Q: What does HSE06 give for an adatom of Ni on free-standing monolayer 1T-HfSe2 (remark: such values missed their lab check)?
A: The trap level Et − Ev (1-/0) is 1.41 eV, the trap depth Ec − Et (1-/0) is -0.05 eV, the (0/-1) transition level referenced to vacuum is -4.73 eV, the trap level Et − Ev (2-/1-) is 1.77 eV, the trap depth Ec − Et (2-/1-) is -0.40 eV and the (-1/-2) transition level referenced to vacuum is -4.37 eV.

Task: estimate the PBE0-D3(BJ)//ωB97X-D3(BJ) result for the gas-phase dissociative ionization e⁻ + AlF → Al⁺ + F + 2 e⁻ (remark: not checked against measurements).
Answer: thermochemical threshold at 0 K 12.79 eV

Task: estimate the r²SCAN+rVV10 on rescaled r²SCAN geometries result for interstitial oxygen (O_{i}) in dipalladium silicide (space group P-62m) (lowest-energy site, O referenced to gas-phase O2) (remark: not checked against measurements).
Answer: solution energy E_sol excluding zero-point energy -0.56 eV and zero-point-corrected dissolution energy (zero-point term from r²SCAN) -0.55 eV

Q: What does HSE06 on r²SCAN geometries give for an O atom (bonded to 4 In; 3.30 Å from the defect) at an O vacancy (charge +2; the missing O was bonded to 3 In; nearest metals In at 1.9 Å, In at 2.2 Å, In at 2.6 Å, In at 3.5 Å and In at 3.7 Å) in amorphous In-Ga-Zn oxide (In:Ga:Zn = 10:1:1) (remark: such values missed their lab check; a learned potential made the glass; the structure isn't a minimum in HSE06; includes a lasting rearrangement of the glass)?
A: The ¹⁷O C_Q is -1.77 MHz.

Q: What does RPBE//rev-vdW-DF2 give for the dissociation of adsorbed CH2C(C)O into adsorbed CHC(C)O and H on Mo(321) (remark: not checked against measurements)?
A: The reaction energy with each species adsorbed separately is -0.33 eV.

Task: estimate the PBE0-D4//rev-vdW-DF2 result for solid Si8H8O12 (SMILES O1[SiH]2O[SiH]3O[SiH]4O[SiH]1O[SiH]1O[SiH](O2)O[SiH](O3)O[SiH](O4)O1) (molecular solid crystallizing in R-3, primitive cell containing 1 formula unit) (remark: the same calculation in rev-vdW-DF2 missed its lab check on differences between like compounds; melting and decomposition are ignored).
Answer: log10 of the vapor pressure in Pa at 25 °C -9.2, log10 of the vapor pressure in Pa at 125 °C -3.0, log10 of the vapor pressure in Pa at 175 °C -1.0, log10 of the vapor pressure in Pa at 225 °C 0.6 and sublimation temperature T_sub at a vapour pressure of 1 mmHg 557 K

Task: estimate the r²SCAN+rVV10 result for La/Nb co-doped tetragonal ZrO2 (P42/nmc) with 6.25% La and 6.25% Nb on the cation sites (in-plane cell vectors of the polar phase's (001) plane scaled by -2% biaxial strain, own orientation of lowest energy, one special quasi-random Zr28La2Nb2O64 cell) (remark: this method missed its lab check).
Answer: mean static dielectric constant at fixed strain 40.1, total (electronic + ionic) out-of-plane dielectric constant at fixed strain, with the fourfold axis normal to the film 22.0, lowest principal static dielectric constant at constant strain 22.0, second-largest principal static permittivity at constant strain 47.8 and maximum principal static dielectric constant, strain-clamped 50.7

Q: What does ωB97M-V without VV10//ωB97X-D3(BJ) give for gaseous PbH2 (name: lead dihydride)?
A: The permanent dipole moment is 1.44 D.

Q: What does r²SCAN-D4//ωB97X-D3(BJ) give for vapor-phase Ir(CO)3(NO) splitting into neutral Ir(CO)3 and NO fragments (remark: not checked against measurements)?
A: The bond cleavage energy at 0 K is 2.38 eV.

Q: What does transition-state theory on r²SCAN+rVV10 give for tetrakis(tert-butoxo)hafnium adsorbed on a full inhibitor layer of bis(dimethylamino)dimethylsilane (bound by SiMe2(NMe2)2 + H* → SiC4H12N* + C2H7N; 1.7 per nm²), less one molecule per cell, on OH-terminated amorphous HfO2 (6.7 OH nm⁻²) (A = 1.19 nm², P = 10 Pa) (remark: not checked against measurements; crowded by its periodic images; one patch of a glass that a learned potential made; with estimated vibrations)?
A: The log10 θ_mol,eq (fractional, non-reactive) at 250 °C is -4.1.

Task: estimate the r2SCAN result for an In atom (bonded to 5 O; 3.60 Å from the defect) at an O vacancy holding two H (charge 0; as two H on metals; the missing O was bonded to 4 In; nearest metals In at 2.1 Å, In at 2.2 Å, In at 2.7 Å, In at 3.0 Å and In at 3.5 Å) in a-In-Zn-O (cation ratio In:Zn = 2:1) (remark: such values missed their lab check, which had only other elements; a learned potential made the glass; the structure isn't a minimum in HSE06).
Answer: ¹¹⁵In quadrupolar coupling constant C_Q 360 MHz and η (EFG) 0.46

Task: estimate the r²SCAN+rVV10 result for one Cd atom on free-standing pristine monolayer h-BN (remark: not checked against measurements).
Answer: through-plane migration barrier across the sheet from the landing site 10.56 eV

Q: What does rev-vdW-DF2 give for RuO4 adsorbed on the CH3-precovered Al-terminated RuAl(100) surface (2.8 CH3/nm²) (slab cell with a surface area of 1.07 nm²) (remark: the surface itself rearranges)?
A: The shortest adsorbate-to-substrate Ru–Al bond distance is 2.45 Å, the minimum Ru-Ru bond length between adsorbate and surface is 2.74 Å, the shortest adsorbate-to-substrate O–Al bond distance is 1.82 Å and the r(Ru–O) within the adsorbate is 2.10 Å.

Task: estimate the rev-vdW-DF2//r²SCAN+rVV10 result for the reaction O-Ta(NMe2)4* + H2O → O-Ta(NMe2)3(OH)* + HNMe2 (co-reactant's ligand exchange; following O-H* + Ta(NMe2)5 → O-Ta(NMe2)4* + HNMe2; the grafted Ta is bonded to one O of the surface) on alpha-cristobalite SiO2 (101) surface, single silanol coverage 4.9 /nm² (in-plane supercell area 1.63 nm²) (remark: not checked against measurements).
Answer: energy of adsorption before reaction, with negative values for bound states -0.63 eV, overall reaction energy, from separated reactants to separated products -0.39 eV, reaction energy for the lowest-energy site found, between separated reactants and separated products -0.64 eV, energy of reaction from isolated reactants to adsorbed products, before any product desorbs -1.31 eV and ΔE_des of the gaseous product 0.92 eV

Q: What does scalar-relativistic CCSD(T) give for an isolated pair of neutral Cd and Hf atoms (lowest electronic state found, head-on collision, by centre-of-mass energy) (remark: not checked against measurements; lacks spin-orbit coupling, which matters here)?
A: The turning-point distance for a collision energy of 1 eV is 2.352 Å, the turning-point distance for a collision energy of 3 eV is 2.122 Å, the turning-point distance for a collision energy of 10 eV is 1.818 Å, the turning-point distance for a collision energy of 30 eV is 1.515 Å and the turning-point distance for a collision energy of 100 eV is 1.212 Å.

Q: What does r²SCAN with HSE06 band edges give for interstitial Ta in diamond cubic Si (space group Fd-3m) (remark: a lower state may be missing; a charge may not be stable)?
A: The zero-phonon line for electron capture in charge state +1 is 0.58 eV, the reorganization energy for electron capture by the q = +1 defect is 0.10 eV, the mean energy of the phonons coupled to electron capture by a center of charge +1 is 32 meV, the lower limit of the Huang-Rhys parameter for electron capture at q = +1 is 3.1, the classical energy barrier to non-radiative electron capture by the defect in charge state +1 is 0.56 eV and the free-to-bound emission linewidth at room temperature (electron capture in charge state +1) is 0.18 eV.

Q: What does DD-PBE0 on r²SCAN+rVV10 geometries give for perovskite CaTiO3:Al,F (1 Al_Ti + 1 F_O per 8 f.u.) (most stable configuration found, fully relaxed cell, P1 symmetry) (remark: not checked against measurements)?
A: The calculated band gap Eg is 3.90 eV.

Task: estimate the HSE06 result for the manganese–vacancy complex (Mn_{Ga}–v_{Ga}) in wurtzite gallium mononitride (total spin moment of 5 μB in the 0 charge state and 4 μB in the -1 charge state) (remark: the spin is unsure; the carrier moves to other atoms on the way, and a lower barrier may exist; the carrier changes its orbital on the way; such barriers missed their lab check, and real ones can be far lower).
Answer: Eb,p (classical, CC diagram, q = -1 before capture) 1.07 eV and Marcus barrier for hole capture in charge state -1 0.37 eV

Q: What does B3LYP-D4/C-PCM give for the intermediate in the aqueous cleavage of the Si-H bond of Si(GeH3)2(SiH3)-H (a cluster model of SiGe) by HF2⁻ (3 further explicit waters, etchant at 1 mol/L, associative path; at this point: adduct)?
A: The interatomic distance r(Si-H) for the bond to the departing group is 1.489 Å, the Si–F bond distance (new bond) is 1.862 Å and the angle subtended at the central atom by the added group and the leaving group is 88 deg.

Q: What does PBE0-D3(BJ) give for gaseous In(OAc)?
A: The In-L bond length (L bound through O) is 2.318 Å, the central In atomic charge from intrinsic atomic orbitals is 0.57 e and the atoms-in-molecules (AIM) charge of the central In atom is 0.76 e.

Task: estimate the LAK on r²SCAN geometries result for an O atom (bonded to 4 In; to 3 In without the defect; 3.26 Å from the defect) at an O vacancy holding one H (charge -1; as H on metal; the missing O was bonded to 3 In and 1 Ga; nearest metals Ga at 1.3 Å, In at 1.7 Å, In at 2.6 Å, In at 2.6 Å and In at 3.7 Å) in a-In-Ga-O (cation ratio In:Ga = 3:1) (remark: such values missed their lab check; a learned potential made the glass; metals trap two of the electrons, and in HSE06 such forms are almost never as stable as charge +1).
Answer: ¹⁷O C_Q -2.75 MHz

Task: estimate the a collision-limit estimate on ωB97M(2)//PBE0-D3(BJ) result for the gas-phase reaction Cu(thd) → Cu + thd (thd: 2,2,6,6-tetramethyl-3,5-heptanedionato) (remark: not checked against measurements).
Answer: log10(k∞,max/s⁻¹) at 200 °C -21.1, log10(k∞,max/s⁻¹) at 300 °C -14.3 and log10(k∞,max/s⁻¹) at 400 °C -9.4

Q: What does r2SCAN give for a missing indium atom (v_{In}) in cubic indium sesquioxide (on In bonded to 6 O at 2.19 Å on average, magnetization 3 μB per cell at charge +2 and 2 μB per cell at charge +1) (remark: the same atoms are lower as another defect; the spin is unsure; one charge would lose its carrier to a band)?
A: The ΔQ in the one-dimensional configuration coordinate diagram (+2/+1) is 1.97 amu^½ Å and the max. atomic displacement, +2/+1 is 0.08 Å.

Task: estimate the r²SCAN-D4//ωB97X-D3(BJ) result for gaseous TeEtCl (name: chloro(ethyl)tellurium) (remark: not checked against measurements).
Answer: vertical ionization energy 8.10 eV, IE_ad 8.06 eV, vertical first electron affinity 0.51 eV, adiabatic electron affinity EA_ad 1.61 eV and vertical detachment energy (VDE) of the anion 2.50 eV

Q: What does r²SCAN+rVV10//rev-vdW-DF2 give for CHCHC* → CHCC* + H* on the N-terminated ε-TaN(10-11) surface (remark: the same calculation in rev-vdW-DF2 missed its lab check; a much lower path may exist)?
A: The barrier height from the adsorbed reactant to the transition state is 1.85 eV.

Task: estimate the PBE0-D3(BJ)//ωB97X-D3(BJ) result for the gas-phase dissociation 1-C6H12 → CH2CHCH2CH2CH2 + CH3 (parent molecule: 1-hexene) (remark: not checked against measurements).
Answer: bond cleavage energy at 0 K 3.67 eV

Task: estimate the ωB97M-V/SMD//B3LYP-D4 result for the third intermediate in the aqueous cleavage of the Si-N bond of SiF3-N(SiH3)2 (a cluster model of silicon nitride) by H2F3⁻ (3 further explicit waters, etchant at 1 mol/L, associative path; at this point: adduct).
Answer: Si-N WBO (bond to leaving group) 0.41, net atomic charge of the silicon centre from intrinsic atomic orbitals 1.98 e and q_IAO(leaving N) -1.10 e

Task: estimate the ωB97M-V//ωB97X-D3(BJ) result for the gas-phase dissociative ionization e⁻ + RhCp(CO)(PH3) → RhCp(PH3) + CO⁺ + 2 e⁻ (remark: not checked against measurements; a ground state's spin is unsure).
Answer: thermochemical threshold at 0 K 16.41 eV

Q: What does HSE06 ΔSCF on r²SCAN+rVV10 geometries give for an N atom (in C6H20N4Ta; bonded to 2 C and Ta; one of 3 alike) of the adsorbed product of the step N-Ta(NMe2)4* + NH3 → N-Ta(NH2)(NMe2)3* + HNMe2 (earlier: Ta(NMe2)5 binds at N-H and loses NMe2 as HNMe2) on NH2/NH-terminated β-Si3N4(0001) with 6.0 NH2 nm⁻² and 6.0 NH nm⁻² (coverage 0.67 × 10¹⁴ cm⁻²) (remark: not checked against measurements; the product may have lower forms)?
A: The core-level N 1s binding-energy shift (relative to N bonded to 2 C and Ta in gaseous Ta(NMe2)5, the mean over its unlike such atoms) is -0.92 eV.

Task: estimate the rev-vdW-DF2 result for Si3H8 adsorbed on Si-terminated tetragonal WSi2(112) (remark: this method missed its lab check).
Answer: adsorption energy (negative values indicate binding) -0.54 eV and formation energy relative to SiH4(g) and H2(g) -0.38 eV

Q: What does ωB97M-V//ωB97X-D3(BJ) give for the gas-phase dissociation Ru(CO)(PH3)⁺ → Ru(PH3) + CO⁺ (remark: not checked against measurements; a species has a lower, rearranged form)?
A: The energy change on dissociation at 0 K is 9.58 eV.

Q: What does PBEsol give for Pb solute atom in the Σ7 (321)/[-111] symmetric tilt GB in face-centred cubic Al (Γ = 1/1.19 atoms/nm²) (remark: only its sign in r2SCAN was checked against measurements)?
A: The Rice-Wang embrittlement energy per solute atom, signed negative for embrittlers and positive for cohesion enhancers, solute not redistributed after cleavage is -0.55 eV.